Mn$_{5}$B$_{2}$As in I4/mcm by r2SCAN meta-GGA -> energy advantage of parallel spin alignment over the best alternative arrangement 15 meV per magnetic atom
KCa$_{2}$La$_{2}$BiFe$_{2}$TiO$_{12}$ in P$\bar{1}$ by r2SCAN meta-GGA (remark: the magnetic order is undecided) -> energy advantage of parallel spin alignment over the best alternative arrangement -163 meV per magnetic atom
Sr$_{2}$MnGeO$_{6}$ in Fm$\bar{3}$m by r2SCAN+rVV10 -> energy advantage of parallel spin alignment over the best alternative arrangement -19 meV per magnetic atom
Fe$_{7}$Ni$_{16}$B$_{6}$ in F$\bar{4}$3m by r2SCAN meta-GGA -> energy advantage of parallel spin alignment over the best alternative arrangement 42 meV per magnetic atom